Computed values

We ran r2SCAN on TiO2 (space group P63/mmc) and found that its conduction-band effective mass is 1.03 m₀. As measured, TiO2 (anatase, I41/amd) has an electron mass of 1 m_e (approximate).
We ran PBEsol on K2SiS3 (space group C2/m, No. 12) and found that its conduction-band effective mass is 0.84 m₀.
We ran mBJ on C4Cl3CoO4Ge (space group R3) and found that its conduction-band effective mass is 6.29 m₀.
When NaS (space group Cmce, No. 64) is calculated with vdW-DF-cx, the conduction-band effective mass is 0.63 m₀.
When tetragonal CHN (space group I4mm, No. 107) (at a pressure of 2 GPa) is calculated with optB86b-vdW, the conduction-band effective mass is 1.36 m₀.
We ran LDA on GaBN2 (space group P-4m2, No. 115) and found that its conduction-band effective mass is 0.45 m₀.
We ran r2SCAN on Zn2PbSeTe2 (space group P3m1, No. 156) and found that its conduction-band effective mass is 0.45 m₀.
We ran r2SCAN on monoclinic NbFeO4 (space group P2/c, No. 13) ((001) biaxial strain, ε∥ = +2%, ε⊥ = 0) (remark: doubtful) and found that its conduction-band effective mass is 3.47 m₀.
When ZnCd2S2Se (space group Cmc2_1, No. 36) is calculated with LDA, the conduction-band effective mass is 0.11 m₀.
When HgMgSe2 (space group R3m, No. 160) is calculated with PBEsol (remark: doubtful: the gap is so narrow that the bands may be inverted), the conduction-band effective mass is 0.03 m₀.
We ran r2SCAN+D3(BJ) on Zn3Sn2MgO6 (space group P4mm, No. 99) and found that its conduction-band effective mass is 0.30 m₀.
When CO2-III (-2.4% [100] uniaxial strain) is calculated with PBEsol+D3 (remark: doubtful: the differences between the cells may be largely numerical noise or rounding), the conduction-band effective mass is 1.61 m₀.